At the DFT (r2SCAN) level, the (11$\bar{2}$0) facet of ordered PbS$_{0.5}$Te$_{0.5}$ (space group R$\bar{3}$m, No. 166) (t$_{film}$ = 4.4 Å) shows a conduction band minimum below the vacuum level of 3.19 eV.
At the DFT (PBE) level, the (110) surface of zinc-blende GaN (space group F-43m) (4.8 Å film) shows a conduction band minimum below the vacuum level of 4.06 eV. Experiment gives GaN (wurtzite, P63mc) an electron affinity of 4.1 eV (298 K).
According to hybrid DFT (HSE06), the (11-20) surface of CsRb3IrCuC4 (space group P3m1) (10.9 Å film) has a conduction band minimum below the vacuum level of 1.17 eV.
According to DFT (PBE), the (110) facet of elpasolite Rb$_2$KCrF$_6$ (t$_{film}$ = 6.3 Å) has a conduction band minimum below the vacuum level of 1.66 eV.
According to optB88-vdW, a sheet of Bi2SSeTe (space group R3m) (2 layers) (remark: doubtful) has a conduction band minimum below the vacuum level of 4.55 eV.
At the DFT (PBE) level, the (100) surface of tetragonal YOCl (space group P4/nmm) (5.9 Å film) shows a conduction band minimum below the vacuum level of 3.24 eV.
According to DFT (PBEsol), a (001) film of AgCl (about 11 Å thick, with Na for the outermost Ag) has a conduction band minimum below the vacuum level of 2.93 eV.
According to PBEsol+D3(BJ), the (001) surface of BaSeS3 (space group P21/m) (13.6 Å film) has a conduction band minimum below the vacuum level of 3.91 eV.
According to DFT (PBEsol), the (010) surface of In2GaSb2Bi (space group Imm2) (9.2 Å film) has a conduction band minimum below the vacuum level of 4.05 eV.
At the hybrid DFT (HSE06) level, the (110) surface of TiSnS4 (space group Imma) (5.0 Å film) shows a conduction band minimum below the vacuum level of 4.96 eV.
At the DFT (LDA) level, a sheet of PbCdTe$_2$ (space group R3m, No. 160) (1-layer-thick film) (remark: doubtful) shows a conduction band minimum below the vacuum level of 4.44 eV.
According to DFT (PBEsol), the (010) facet of ordered LiCl$_{0.75}$Br$_{0.25}$ (space group C2/m, No. 12) (t$_{film}$ = 3.6 Å) has a conduction band minimum below the vacuum level of 1.84 eV.
According to SCAN, a sheet of ScBiSb$_2$Se$_3$Te$_3$ (remark: doubtful) has a conduction band minimum below the vacuum level of 4.75 eV.
According to revTPSS, the (110) facet of chalcopyrite silver indium sulfide (space group I$\bar{4}$2d, No. 122) (t$_{film}$ = 8.2 Å) has a conduction band minimum below the vacuum level of 4.46 eV.
At the rev-vdW-DF2 level, a sheet of ordered W$_{0.5}$Mo$_{0.5}$SeTe (space group Cm, No. 8) (2 layers thick) shows a conduction band minimum below the vacuum level of 4.07 eV.
According to DFT (PBE), the (010) facet of titanium dioxide (space group Pnma, No. 62) (t$_{film}$ = 3.8 Å) has a conduction band minimum below the vacuum level of 4.22 eV. In experiments on TiO2 (phase not stated), the electron affinity is 4.1 eV.
At the DFT (r2SCAN) level, the (010) facet of K$_2$NaAlAs$_2$ (space group Ibam, No. 72) (t$_{film}$ = 22.7 Å) shows a conduction band minimum below the vacuum level of 0.85 eV.
At the PBEsol+D3(BJ) level, the (100) facet of KCuS$_2$ (space group Cmcm, No. 63) (t$_{film}$ = 5.4 Å) shows a conduction band minimum below the vacuum level of 3.58 eV.
According to DFT (LDA), a sheet of bismuth sulfide (space group R$\bar{3}$m, No. 166) (2 layers thick) has a conduction band minimum below the vacuum level of 5.64 eV.
According to hybrid DFT (HSE06), the (11$\bar{2}$0) facet of wurtzite beryllium telluride (t$_{film}$ = 12.0 Å) has a conduction band minimum below the vacuum level of 2.80 eV.
According to TPSS, a (001) film of ordered Zr$_{0.5}$Ti$_{0.5}$O$_2$ (t$_{film}$ ≈ 8 Å, surface ∥ parent {001}_tet, Se replacing the outermost O) has a conduction band minimum below the vacuum level of 5.18 eV.
At the PBE+D3(BJ) level, the (100) surface of Li2Sr2CTe (space group Pmn21) (4.1 Å film) shows a conduction band minimum below the vacuum level of 1.91 eV.
At the DFT (LDA) level, the (010) surface of Ge3SSeTe (space group Cm) (8.0 Å film) shows a conduction band minimum below the vacuum level of 4.13 eV.
According to optB88-vdW, a sheet of zirconium nitride chloride (space group R$\bar{3}$m, No. 166) (2 layers thick) has a conduction band minimum below the vacuum level of 5.11 eV.